| crystal | space group | system | method | remark | result |
|---|---|---|---|---|---|
| TiPtSi | P63mc | - | PET-OMat-S (machine-learned potential) | - | shear modulus (Hill average) 60.55 GPa; Young's modulus (Hill average) 161.6 GPa; elastic constant C11 275.6 GPa; elastic constant C12 162.9 GPa; elastic constant C13 113.0 GPa; elastic constant C33 187.3 GPa |
| fluorite-type SrCl2 | Fm-3m | -1.2% biaxial strain in the (111) plane | PBEsol | without LO-TO splitting | highest zone-center phonon 184 cm-1 |
| Ge₃Si₅ | R3m | - | PET-MAD-S 1.6 (machine-learned potential) | - | volume 21.1 Å³/atom |
| 4H-tin disulfide | P6₃mc | [0001]–[11̄00] shear strain: +1.8% | HSE06+D3 | - | mean distance to the nearest neighbour 2.556 Å; shortest distance from Sn to its first shell of neighbours 2.555 Å; longest distance from Sn to its first shell of neighbours 2.559 Å |
| TaCuZn2 | P4/mmm | - | r2SCAN | - | resistivity at 300 K 9.2 μΩ cm |
| Hf₂CoN | Cmcm | under uniaxial strain of -1.6% in the [010] direction | PBEsol | - | volume 13.5 Å³/atom |
| CuAuSn | I4/mmm | +1.5% biaxial (001) strain at constant perpendicular cell length | HSE06 | without LO-TO splitting | highest zone-center phonon 164 cm-1 |
| Ba₂ScTiO₆ | Fm3̄m | - | LDA | - | density of states within about 0.2 eV of the Fermi level 0.691 states/eV per atom; shear modulus (Hill average) 89.22 GPa; Young's modulus (Hill average) 226.8 GPa; elastic constant C11 303.2 GPa; elastic constant C12 95.99 GPa; elastic constant C44 80.75 GPa |
| InBiO₄ | P2/c | under biaxial strain of -1.5% in the (001) plane | r2SCAN | - | lattice constant a 4.873 Å; lattice constant b 5.788 Å; lattice constant c 5.467 Å; density 8.357 g/cm³; mean distance to the nearest neighbour 2.086 Å; shortest distance from Bi to its first shell of neighbours 2.036 Å |
| magnesium germanium nitride | R3m | - | r2SCAN+D3(BJ) | - | volume 11.8 Å³/atom |
| VIrRh | P6₃/mmc | - | HSE06 | - | elastic constant C33 586.5 GPa; elastic constant C44 124.8 GPa; Poisson's ratio (Hill average) 0.298; longitudinal speed of sound in a polycrystal 5.961 km/s; transverse speed of sound in a polycrystal 3.199 km/s; elastic Debye temperature 447.1 K |
| MnAu₅ | P6̄2m | [0001]–[11̄00] shear strain: +4.5% | PET-OMat-S (machine-learned potential) | without LO-TO splitting | highest zone-center phonon 159 cm-1 |